Formula; Case; Theory; Remark; Result
Al_Zr–V_O complex at the 180° (010) domain wall in orthorhombic Pca2_1 ZrO2; Pbca-like wall with tetragonal mode reversed and polar layers in registry, q = +1, defect pair at (0, 0, 0) and (0.25, -0.25, 0.25) in the nonpolar parent cell, 3-fold coordinated O site, one pair per 54 Å² of wall; r2SCAN+rVV10; "not checked against measurements; uncorrected for its images' field, which can attract the wall"; "defect binding energy at the domain wall, where positive values favour binding -0.004 eV; magnitude of the energy change of the defect from one domain to the other 0.000 eV"
the reaction TiCpCl3* + H* → TiCl3* + CpH* on N/Ti-terminated TiN(100); -; harmonic transition-state theory on optB88-vdW//rev-vdW-DF2; "the same calculation in rev-vdW-DF2 missed its lab check on barriers; the saddle is only one stage's, and another may be higher; DFT didn't follow the whole path"; log10 of the reverse reaction rate per site in s⁻¹ at unit coverages and 300 °C 10.9
amorphous In-Ga oxide (In:Ga = 1:1); "O atom (bonded to 2 In and 1 Ga; 3.12 Å from the defect) at interstitial H (charge -1; as H on metal; nearest metals Ga at 1.6 Å, Ga at 2.5 Å, Ga at 2.5 Å, In at 2.9 Å and Ga at 3.2 Å)"; DFT-r2SCAN; "not checked against measurements; a learned potential made the glass; usually not the lowest form at this charge; without the cell's charged background, about 0.2 eV higher per unit of positive charge; with the core hole its sign may differ"; "O 1s binding energy shift in the initial-state approximation, relative to the O mean in the pristine film 0.29 eV; initial-state oxygen 1s core-electron binding energy minus that of the same atom without the defect 0.03 eV"
amorphous Al2O3 network; reaction Al-O + H2S → Al-SH + H-O of one molecule with one Al-O bond, attack at the Al of one AlO4 unit, 1.75 Å bond taken as typical, leaving O shared by 3 Al at 123° and 132° to this bond; PBE0-D3(BJ) on r2SCAN+rVV10 geometries; a learned potential made the glass; "calculated Γ-point band gap of the cell before the molecule is introduced 6.23 eV; calculated band gap Eg of the simulation cell (Γ point, pre-reactive complex) 5.91 eV"